Calculated properties

1. NiPt3Ge2Si2 [Pm]: PBE formation energy -0.53 eV/atom
2. BaSrTi2O6 [Fm-3m], +2.4% biaxial strain in the (110) plane: CHGNet 0.3.0 (machine-learned potential) energy relative to the unstrained cell 13.04 meV/atom, mean in-plane stress, positive in tension 6.706 GPa
3. CsRbClI [P4mm], -3.6% biaxial strain in the (001) plane: MACE-MPA-0 (machine-learned potential) energy relative to the unstrained cell 10.30 meV/atom, mean in-plane stress, positive in tension -0.946 GPa
4. SrBaZr2O6 [P4/mmm], +1.5% uniaxial strain along [100]: r2SCAN volume 14.7 Å³/atom
5. C15 CaPd₂: AM05 density of states within about 0.2 eV of the Fermi level 0.546 states/eV per atom, shear modulus (Hill average) 46.07 GPa, Young's modulus (Hill average) 121.4 GPa, elastic constant C11 153.6 GPa, elastic constant C12 89.37 GPa, elastic constant C44 58.69 GPa
6. Mo3SnS5Se3 [P3m1]: GFN1-xTB (tight binding) (remark: doubtful: it relaxed to a cell whose proportions differ from the given one's by over 8%) electron effective mass 0.80 m_e
7. tetragonal CaTiO₃ [I4/mcm]: LDA mean electronic relative permittivity 6.391, long-wavelength refractive index (mean over directions) 2.528, birefringence (extraordinary less ordinary index) 0.008 [measured: CaTiO3 (Pnma): electronic permittivity = 6 (from n squared); CaTiO3 (perovskite, Pnma): refractive index = 2.34 (at 589 nm), size of the birefringence = 0.017 (at 589 nm)]
8. YSc₂AlN₄ [R3m]: PBE (remark: without LO-TO splitting) highest zone-center phonon 652 cm-1
9. KLaRu2O6 [P4/mmm]: SevenNet-l3i5 (machine-learned potential) lowest optical phonon at the zone centre (negative if imaginary) 40.98 cm⁻¹
10. Co₅Mo₃ [R32]: PBEsol volume 12.0 Å³/atom
11. VZrSSe₃ [P3m1]: PBE+D3(BJ) density 5.440 g/cm³, mean distance to the nearest neighbour 2.545 Å, lattice constant a 3.534 Å, lattice constant c 11.60 Å, mean distance from the Zr site to its 6 nearest neighbours 2.593 Å
12. InGaSSe [P-6m2]: r2SCAN+D4 hole mass (harmonic mean over directions) 0.475 m_e